Simulation summary

amorphous InGaZnO_x (In/Ga/Zn molar ratio 2/1/3), Ga atom (bonded to 4 O; 3.68 Å from the defect) at an O vacancy (charge +2; the missing O was bonded to 1 In, 1 Ga and 2 Zn; nearest metals Zn at 2.2 Å, Ga at 2.3 Å, Zn at 2.4 Å, In at 2.6 Å and Zn at 3.4 Å) / HSE06 on r2SCAN geometries (remark: such values missed their lab check; a learned potential made the glass) / ⁷¹Ga quadrupole coupling constant (C_Q): 20.2 MHz
reaction TiF4* → TiF3* + F* on Al-terminated γ-TiAl(110) precovered with 8.8 H per nm², supercell area of 1.37 nm² / rev-vdW-DF2 (remark: this method missed its lab check on clean surfaces' barriers) / forward activation barrier from the adsorbed reactant: 1.17 eV / E_TS − E(gas-phase reactant): -1.34 eV / coverage-induced shift of the transition-state energy from its clean-surface value, both relative to the gas phase: 0.10 eV
RhSi (space group Pnma, no. 62), Mg_i defect / PBEsol on r2SCAN geometries (remark: not checked against measurements; it pushes an atom of Si off its site) / Mg defect formation energy (reference: elemental bulk Mg): 3.02 eV
α-Al2O3 (space group R-3c), Cl on O's site next to F on O's site, charge -2, atom: Al with 1 F at 1.78 Å, 2 O at 1.94 to 2.07 Å, 1 Al at 2.31 Å and 1 Cl at 2.48 Å, part of the defect / HSE06 ΔSCF on r2SCAN geometries (remark: such values missed their lab check, which had only other elements) / Al 2p binding energy shift with respect to the pristine bulk: -3.73 eV
amorphous InGaZnO_x (In/Ga/Zn molar ratio 1/4/1), Zn atom (bonded to 5 O at 1.94 to 2.48 Å), undefected host, quenched structure no. 4 / HSE06 on r2SCAN geometries (remark: such values missed their lab check; a learned potential made the glass) / nuclear quadrupole coupling constant C_Q of ⁶⁷Zn: 22.0 MHz
gaseous BMe3(NHMe2), name: (dimethylamine)trimethylboron / ωB97M-V//ωB97X-D3(BJ) / C 2p character of the vertically ionized orbital: 63 % / B 2p character of the vertically ionized orbital: 18 % / H 1s character of the vertically ionized orbital: 13 % / C 2s character of the vertically ionized orbital: 4 % / root-mean-square radius of the orbital emptied on vertical ionisation: 1.8 Å
beta-Ga2O3 (space group C2/m), Ca on Ga's site next to interstitial Ga, charge +1, spin 1/2, on the Ga site with 6 O at a mean 2.00 Å, about C1 symmetry, nucleus: Ca with 6 O at 2.16 to 2.30 Å, part of the defect, 5.9 Å from the atom with the most spin / PBEsol on HSE06 geometries (remark: this charge is never the stable one) / eQV_zz/h for ⁴³Ca: -3.02 MHz / Voronoi spin population of the atom: 0.000 electrons
bare (11-20) face of 4H-SiC, O atom (bonded to 3 Si of the surface) of adsorbed atomic O, surface concentration Γ = 0.93 nm⁻² / r2SCAN+rVV10 (remark: a bond of the surface opens) / smallest r(O–Si) to a substrate atom: 1.74 Å / largest O(adsorbate)–Si(surface) bond distance: 1.83 Å / vertical distance above the highest heavy atom of the adsorbate-free surface: -0.3 Å
SiH3SiH2 adsorbed on Si-terminated tetragonal MoSi2(112) precovered with 1.8 C6H6 per nm², 1.65 nm² cell / rev-vdW-DF2 / sum of net atomic Bader charges over the adsorbate: -0.08 e / Δφ on adsorption: 0.14 eV / wavenumber of the stiffest harmonic adsorbate mode: 2132 1/cm
W/o-ZrO2/W stack in short circuit ((001)-oriented Pca2_1 film, (110)-oriented metal), 8 cation planes thick, bcc W strained to fit the film, abrupt single-domain model, polarization counted from cubic fluorite, with 1/2 O added for each outermost cation at its top interface, polarized away from the top interface / PBEsol on r2SCAN+rVV10 geometries (remark: not checked against measurements) / change in conduction band offset at the top electrode relative to the stoichiometric interface: -0.07 eV
InAl3As4 (space group P-43m, no. 215), K_i defect, alloy with ordered site occupancies / r²SCAN (remark: this charge state isn't settled) / Bader charge on K for defect charge state q = -1: 0.64 e
initially bare W(110), then modified (added H: 21.2 per nm²), recoil ejection of WH from the surface, kick along the outward normal to the group WH as a whole with ligands that it shared with its neighbours, which has 10 W-W, 3 W-H and 1 H-W bonds to the surface and whose W lies 1.21 Å below the highest atom, 0.85 nm² cell at 0 K / PBEsol on r2SCAN geometries (remark: the same calculation in r2SCAN missed its lab check on differences between elements' cohesive energies) / frozen-geometry removal energy E_rem of neutral WH: 12.69 eV
wurtzite ZnO(10-10) face after fluorination to 11.9 F atoms per nm², Cl atom (bonded to 2 Zn of the surface) of reacted ZrCl4 (split into Cl3F2Zr (with F2 from the slab, on O and Zn) and Cl (on Zn)), surface concentration Γ = 0.75 nm⁻² / PBEsol ΔSCF on r2SCAN+rVV10 geometries (remark: not checked against measurements; the surface is metastable, as it has a lower form; other products may be lower) / Cl 2p3/2 XPS chemical shift referenced to the Cl atom bonded to Zr in the free ZrCl4 molecule: -0.37 eV
the reactant complex of the gas-phase protolysis RuO(NH2)F3 + NH3 → RuO(NH2)2F2 + HF, singlet / PBE0-D3(BJ)//ωB97X-D3(BJ) (remark: not checked against measurements) / enthalpy at 298 K with respect to the infinitely separated reactants: -70.9 kJ/mol
gaseous W(CO)4(PMe3), name: tetracarbonyl(trimethylphosphine)tungsten / ωB97X-D3(BJ) / zero-point energy E_ZP: 4.055 eV
bare Cu(110) surface, reaction NH3 → NH2* + H* (dissociative adsorption), 1.08 nm² supercell / r2SCAN+rVV10 (remark: not checked against measurements) / ΔE_ads before reaction (negative if bound): -1.02 eV / E_rxn (product vs. separated reactants): -0.75 eV / reaction energy ΔE, separated reactants → product, at the most favorable site found: -0.98 eV